cubic ordered Mg<sub>0.25</sub>Zn<sub>0.75</sub>Se in #215, interstitial titanium (Ti<sub>i</sub>), an ordered alloy / DD-RSH-CAM (remark: a lower state may be missing; this method missed its lab check on levels) / E<sub>ZPL</sub> (hole capture, initial charge +1): 2.36 eV / E<sub>rel</sub> (h⁺ capture at q = +1): 0.30 eV / average vibrational quantum for hole capture by a center of charge +1: 28 meV / HR factor S, lower limit (h⁺ capture, charge state +1): 11.0 / classical energy barrier for hole capture by multiphonon emission at charge +1: 3.47 eV / photoluminescence peak energy for radiative recombination of a valence-band hole with the defect in charge state +1: 2.06 eV